Computed values

According to r2SCAN+rVV10, trigonal SeO (P3_121) has an average volume per atom of 22 Å³ per atom.